orthorhombic AgCs4Cu3O4 (space group Fmm2) was studied in DFT-r2SCAN, where its B0 equals 27 GPa.